Relaxed structures from a DFT study of interstitial H near the interface of nitrided SiO2 on Si0.75Ge0.25(110) strained to Si

They can include metastable forms and reference structures, such as a clean host or a free molecule. Learned potentials proposed many of the starting structures, and made any amorphous part.

A periodic cell (Ge48H9N16O136Si262, charge -1), relaxed in HSE06:
471
Lattice="10.8886 11.5491 0 -10.8886 11.5491 0 -0.7137 -0.4219 31.6983" pbc="T T T"
Si 1.349 7.778 0.524
Si 1.352 19.327 0.529
Si 2.521 5.646 0.689
Si 2.519 17.194 0.691
Si -2.925 5.511 0.934
Si -4.191 7.492 0.916
Si 6.7 7.492 0.918
Si -8.073 9.545 0.895
Si 2.816 9.542 0.891
Si -4.342 11.333 0.94
Si 6.548 11.334 0.94
Si -3.137 13.318 0.875
Si 7.752 13.319 0.875
Si -2.923 17.06 0.935
Si -2.92 9.452 1.04
Si 7.969 9.452 1.042
Si -9.64 11.354 1.007
Si 1.247 11.351 1.002
Si 1.07 3.86 1.107
Si -8.542 13.441 1.083
Si 2.346 13.437 1.081
Si 1.069 15.406 1.107
Si -4.374 15.247 1.157
Si 6.513 15.248 1.158
Ge -0.091 7.609 2.61
Ge -0.09 19.157 2.624
Si -1.576 1.785 2.72
Si 3.781 5.723 2.746
Si -1.576 13.328 2.719
Si 3.78 17.272 2.748
Si -1.571 5.698 2.834
Si -1.567 17.244 2.836
Ge -5.578 7.537 2.872
Ge 5.311 7.537 2.872
Si -6.928 9.499 2.905
Si -1.537 9.514 2.91
Si 3.96 9.499 2.901
Si -5.664 11.429 2.885
Si -0.17 11.421 2.893
Si 5.226 11.429 2.884
Si 10.717 11.425 2.897
Si -7.101 13.294 2.94
Si 3.786 13.292 2.939
Si -1.535 21.064 2.911
Si -0.296 3.759 2.955
Ge -5.787 15.295 3.012
Si -0.295 15.303 2.956
Ge 5.098 15.293 3.013
Si 2.499 5.677 4.723
Si 1.134 7.57 4.713
Si -2.938 13.355 4.682
Si 7.952 13.362 4.683
Si 2.498 17.223 4.726
Si 1.136 19.116 4.732
Si 1.141 3.762 4.807
Si -2.904 5.681 4.789
Ge -8.371 9.498 4.811
Ge 2.522 9.497 4.808
Si -4.3 11.46 4.794
Si 6.594 11.466 4.791
Si -4.256 15.3 4.838
Si 1.144 15.305 4.806
Si 6.625 15.304 4.842
Si -2.9 17.232 4.788
Si -4.282 7.553 4.864
Si 6.607 7.553 4.864
Ge -2.915 9.505 4.858
Ge 7.971 9.507 4.854
Si -9.798 11.411 4.861
Si 1.091 11.407 4.857
Ge -8.424 13.338 4.891
Ge 2.47 13.332 4.895
Ge -1.606 1.791 6.692
Si -1.58 5.694 6.723
Si 3.898 5.654 6.654
Si -0.212 7.584 6.663
Ge -1.608 13.333 6.691
Si -1.563 17.245 6.717
Si 3.89 17.206 6.66
Si -0.206 19.149 6.697
Ge -0.189 3.766 6.774
Si -5.653 7.579 6.764
Si 5.233 7.589 6.758
Si -6.983 9.509 6.769
Si -1.568 9.489 6.822
Si 3.908 9.522 6.769
Si -5.611 11.417 6.761
Si -0.228 11.394 6.771
Si 5.291 11.415 6.757
Si 10.658 11.397 6.775
Ge -6.979 13.37 6.837
Ge 3.92 13.368 6.841
Si -5.596 15.315 6.757
Ge -0.189 15.307 6.771
Si 5.294 15.319 6.77
Si -1.571 21.045 6.818
Ge 2.527 5.646 8.622
Si 1.166 7.591 8.566
Ge 2.526 17.213 8.641
Si 1.144 19.161 8.642
Si 1.148 3.71 8.745
Ge -2.891 5.681 8.721
Si -4.316 7.596 8.704
Si 6.565 7.615 8.706
Si -8.345 9.487 8.689
Si -2.945 9.501 8.731
Si 2.538 9.48 8.682
Si 7.96 9.507 8.736
Ge -9.733 11.429 8.719
Si -4.279 11.426 8.698
Ge 1.15 11.423 8.716
Si 6.615 11.428 8.705
Si -2.945 13.352 8.686
Si 7.945 13.355 8.687
Si -4.291 15.269 8.69
Si 1.161 15.262 8.734
Si 6.617 15.287 8.694
Ge -2.933 17.227 8.674
Si -8.371 13.378 8.775
Si 2.52 13.369 8.773
Si -1.571 1.82 10.612
Si -0.218 3.741 10.646
Si 3.873 5.703 10.597
Si -5.646 7.594 10.64
Si 5.233 7.6 10.639
Si 0.076 7.969 10.618
H 1.047 9.286 10.605
Si -7.04 9.469 10.646
Si 3.831 9.466 10.646
Si -1.575 13.358 10.612
Si -0.189 15.248 10.646
Ge -5.664 15.294 10.642
Ge 5.237 15.284 10.642
Si 3.89 17.244 10.598
Si -0.167 19.196 10.616
Si -0.225 -0.105 10.672
Ge -1.386 5.849 10.658
Si -1.62 9.557 10.663
Ge -5.665 11.421 10.673
Si -0.233 11.435 10.667
Ge 5.22 11.409 10.674
Si -7.054 13.359 10.706
Si 3.838 13.355 10.705
Ge -1.516 17.23 10.656
Si -1.565 21.073 10.657
Ge 2.486 5.66 12.542
Si -2.944 13.349 12.527
Si 7.946 13.352 12.526
Ge 2.487 17.223 12.526
Si 1.135 3.686 12.561
Ge -2.91 5.67 12.587
Si -4.332 7.583 12.586
Si 6.55 7.605 12.583
Si -8.36 9.516 12.59
Ge -2.948 9.511 12.649
Si 2.528 9.505 12.601
Ge 7.962 9.518 12.637
Si -9.717 11.423 12.571
Si 1.168 11.411 12.564
Si -4.292 15.245 12.587
Si 1.149 15.237 12.571
Si 6.613 15.261 12.584
Ge -2.951 17.219 12.634
Si 1.124 19.185 12.584
Si 1.142 7.617 12.663
Si -4.309 11.463 12.661
Si 6.585 11.464 12.654
Si -8.37 13.336 12.653
Si 2.52 13.324 12.653
Ge -1.603 1.807 14.495
Si -0.235 3.753 14.459
Ge 3.94 5.656 14.492
Si -5.628 7.645 14.523
Si 5.259 7.655 14.529
Si -6.985 9.559 14.514
Si 3.908 9.573 14.517
Ge -11.063 11.401 14.541
Ge -0.169 11.397 14.539
Ge -1.604 13.348 14.495
Si -5.651 15.217 14.486
Si 5.239 15.219 14.473
Si -0.234 15.293 14.459
Ge 3.932 17.204 14.489
Si -0.22 19.148 14.529
Si -1.565 5.665 14.564
Si -0.228 7.583 14.566
Si -1.574 9.49 14.621
Si -5.605 11.441 14.641
Si 5.299 11.439 14.646
Si -7.028 13.319 14.614
Si 3.87 13.316 14.609
Si -1.546 17.218 14.566
Si -1.575 21.044 14.62
Si 1.108 3.731 16.344
Si 1.111 15.273 16.344
Si 2.499 5.6 16.368
Ge 1.28 7.626 16.418
Si -4.223 7.666 16.411
Si 6.667 7.667 16.413
Si -8.303 9.601 16.446
Si -4.35 15.239 16.399
Si 6.53 15.241 16.397
Si 2.496 17.145 16.365
Ge 1.277 19.171 16.397
Ge -2.983 5.643 16.501
Si 2.591 9.603 16.451
Ge -2.959 13.334 16.523
Ge 7.931 13.341 16.523
Si -8.466 13.371 16.505
Si 2.428 13.364 16.5
Ge -2.979 17.195 16.497
Si -2.817 9.522 16.627
Si 8.073 9.523 16.628
Si -9.779 11.422 16.552
Si 1.11 11.419 16.552
Si -4.308 11.351 16.665
Si 6.588 11.357 16.669
Si 3.921 5.645 18.176
Si -5.674 7.569 18.198
Si 5.216 7.57 18.201
Si 3.919 17.193 18.174
Si -0.157 3.786 18.287
Si -1.449 5.713 18.31
Si -5.68 15.268 18.297
Si -0.158 15.328 18.284
Si 5.204 15.265 18.296
Si -1.446 17.258 18.305
Si -1.539 1.88 18.43
Si -0.007 7.519 18.377
Si -7.09 9.388 18.446
Si -7.145 13.336 18.439
Si 3.743 13.333 18.439
Si -1.541 13.423 18.43
Si -0.01 19.067 18.365
Si -0.244 -0.06 18.523
Si 3.798 9.389 18.452
Si -5.819 11.448 18.548
Si -0.243 11.485 18.523
Si -1.411 9.394 18.591
Si 5.074 11.447 18.55
Si -1.408 20.945 18.589
O 0.946 3.988 19.513
O 0.944 15.533 19.51
O -4.562 15.555 19.511
O 6.322 15.553 19.509
O 3.198 5.857 19.642
O -8.147 8.913 19.637
O 2.748 8.913 19.648
O 3.195 17.405 19.638
H -2.388 1.936 19.651
O -4.938 7.46 19.664
O 5.953 7.461 19.666
H -2.39 13.482 19.65
O -10.17 11.79 19.824
O 0.717 11.787 19.826
O -1.82 5.937 19.926
O -1.819 17.484 19.921
N 0.651 7.107 19.985
O -2.264 9.058 19.969
N 0.651 18.656 19.974
O -2.261 20.606 19.965
O -5.267 11.957 20.072
O 5.624 11.96 20.074
N -7.731 12.97 20.102
N 3.157 12.967 20.101
Si 1.86 8.081 20.742
Si 1.858 19.63 20.735
Si -9.227 12.608 20.839
Si 1.661 12.605 20.839
Si -0.602 17.901 20.946
Si -0.604 6.354 20.953
Si -6.274 12.844 21.036
Si 4.614 12.845 21.036
Si 1.051 3.928 21.133
Si 1.051 15.475 21.13
Si -4.894 15.593 21.102
Si 5.992 15.592 21.101
Si 3.447 5.696 21.233
Si -4.972 7.143 21.239
Si 5.919 7.143 21.242
Si 3.445 17.245 21.23
O -5.937 14.399 21.321
O 4.948 14.4 21.323
O 0.903 2.355 21.484
N -5.7 5.556 21.517
Si -2.349 8.476 21.483
O 0.903 13.902 21.483
N -5.697 17.105 21.52
Si -2.346 20.024 21.481
O 1.12 9.247 21.602
O 1.119 20.798 21.595
O 2.512 4.44 21.654
O -3.468 7.337 21.72
O 2.511 15.989 21.65
O -3.464 18.885 21.719
N -0.217 4.897 21.814
N -0.216 16.446 21.81
O -3.564 3.571 21.909
N 2.832 7.175 21.9
O -1.06 7.587 21.913
O -3.561 15.122 21.91
N 2.828 18.725 21.895
O -1.056 19.135 21.907
O -5.745 8.306 22.069
O 5.148 8.304 22.074
O -8.884 11.676 22.102
O 2.007 11.676 22.102
O -2.599 9.777 22.385
O 8.294 9.776 22.383
O -6.209 12.216 22.517
O 4.679 12.215 22.517
O -2.645 12.472 22.532
O 8.243 12.471 22.531
Si -9.167 10.231 22.718
Si 1.725 10.232 22.721
Si -3.084 2.439 22.991
Si -7.074 8.138 22.973
Si 3.818 8.139 22.977
Si -3.083 13.99 22.993
O -7.794 9.555 23.245
O 3.099 9.557 23.247
Si -2.838 11.043 23.331
Si 8.051 11.041 23.33
Si -0.877 4.514 23.371
Si -0.876 16.066 23.369
O -1.714 3.114 23.558
O -1.712 14.665 23.559
O -1.901 5.663 23.864
O -10.201 10.421 23.908
O 0.693 10.424 23.913
O -4.34 11.064 23.944
O 6.548 11.061 23.94
Si -5.369 12.32 23.896
Si 5.52 12.318 23.894
O -4.404 13.668 23.939
O 6.485 13.665 23.938
O -1.899 17.215 23.861
O 0.472 4.472 24.279
O 0.474 16.025 24.276
O -6.642 7.588 24.438
O 4.248 7.59 24.442
O -1.813 10.876 24.559
O 9.073 10.874 24.56
O -4.136 6.843 24.74
O -4.134 18.393 24.74
Si -0.326 10.621 25.115
O -6.461 12.23 25.098
O 4.429 12.228 25.098
Si -0.328 22.168 25.114
Si -2.727 6.157 25.169
Si -2.725 17.706 25.168
Si -5.558 6.999 25.491
Si 5.334 6.999 25.493
O 0.788 6.812 25.62
O 0.789 18.36 25.624
Si 0.922 5.179 25.651
Si 0.922 16.727 25.651
O -6.093 5.554 25.913
O 4.799 5.553 25.914
O -1.841 7.293 25.895
O -1.84 18.839 25.898
O 0.059 0.394 25.965
O -0.21 9.298 26.045
O 0.06 11.945 25.966
O -0.21 20.846 26.045
O 2.39 4.634 26.061
H -3.008 5.028 26.063
O 2.389 16.181 26.063
H -3.005 16.573 26.058
Si -0.368 7.72 26.363
Si -0.367 19.268 26.366
O -5.884 10.149 26.533
O 5.008 10.149 26.536
Si -6.737 11.495 26.515
Si 4.153 11.494 26.515
O -0.235 4.742 26.697
O -0.236 16.288 26.696
Si 3.824 4.707 26.845
Si 3.823 16.257 26.846
O -5.342 7.761 26.916
O 5.551 7.76 26.917
O -8.257 11.054 26.922
O 2.633 11.053 26.921
O -6.228 14.882 27.067
O 4.662 14.884 27.069
Si -0.419 0.789 27.456
Si -0.418 12.338 27.458
O -1.902 11.694 27.607
O 8.987 11.693 27.607
O -0.434 2.368 27.711
Si -5.255 9.19 27.655
Si 5.637 9.189 27.657
O -6.178 12.405 27.711
O 4.71 12.406 27.711
O -0.433 13.916 27.715
O -3.73 9.67 27.886
O 7.162 9.668 27.888
O -0.267 7.47 27.957
O -0.267 19.019 27.961
Si -0.179 3.917 28.067
Si -0.179 15.466 28.067
O 3.562 5.346 28.313
Si -6.041 13.875 28.323
Si 4.847 13.876 28.324
O 3.562 16.897 28.314
Si -8.97 10.729 28.356
Si 1.92 10.727 28.355
O -10.252 11.688 28.503
O 0.637 11.686 28.504
O -9.382 9.188 28.615
O 1.508 9.187 28.612
Si -2.672 10.662 28.583
Si 8.218 10.663 28.585
O 1.273 4.156 28.707
O 1.272 15.708 28.707
O -1.271 4.528 29.087
O -6.073 9.22 29.081
O 4.819 9.219 29.082
O -1.271 16.077 29.087
Si 0.7 7.887 29.178
O -4.688 13.84 29.205
O 6.2 13.84 29.206
Si 0.7 19.437 29.181
Si 2.315 5.217 29.349
O -1.535 9.738 29.252
O -7.248 14.277 29.299
O 3.64 14.278 29.299
O -1.532 21.29 29.256
Si 2.315 16.768 29.351
O 1.748 6.709 29.471
O 2.982 11.048 29.549
O 1.749 18.26 29.474
O -7.909 11.05 29.551
O -3.44 11.553 29.686
O 7.449 11.554 29.687
O -2.291 2.396 30.007
O -2.292 13.946 30.007
Si -3.63 13.08 30.199
Si 7.259 13.08 30.199
Si -6.879 10.006 30.269
Si 4.011 10.005 30.269
Si -1.751 3.841 30.467
Si -1.751 15.39 30.467
N -0.093 8.037 30.712
H -8.19 12.538 30.73
H 2.699 12.537 30.729
N -0.092 19.588 30.717
Si -1.203 9.35 30.779
Si -1.202 20.901 30.783
N 2.647 4.655 30.934
Si -7.459 14.659 30.854
Si 3.428 14.659 30.854
N 2.645 16.204 30.936
O -2.799 4.809 31.222
O -5.897 10.875 31.205
O 4.992 10.873 31.206
O -2.796 16.359 31.224
O -7.762 9.075 31.265
O 3.127 9.072 31.261
O -0.504 3.51 31.41
H -5.794 7.115 31.42
H 5.098 7.115 31.42
N -8.274 13.29 31.405
N 2.613 13.289 31.404
O -0.504 15.057 31.41
O -2.591 8.944 31.47
O -0.554 10.666 31.475
O -6.015 14.897 31.511
O 4.872 14.895 31.512
O -2.59 20.494 31.471
O -0.554 22.217 31.481
